Simulation summary

We ran r²SCAN with independent particles and HSE06's gap on Lu₃GaO₆ (space group Cmc2₁, #36) (gap: HSE06, wavelength: 589, thickness: 500) and found that its IPA optical dielectric constant is 3.76. We ran GGA-PBE on KAgCl₄ (space group I4/mcm, #140) and found that its volumetric mass density is 2.57 g/cm3, its E_compound − E_competing phases is 22 meV atom⁻¹ and its cohesive energy (E_coh) is 2.41 eV atom⁻¹. We ran r²SCAN+U fit to orders, Monte Carlo on KCoO₂ (space group I4̄2d, #122) (transition: Néel) and found that its Néel temperature from energy mapping is 680 K. We ran r²SCAN on PdPbSn (space group Cmce, #64) (spin-unpolarized) and found that its formation energy is -0.28 eV atom⁻¹.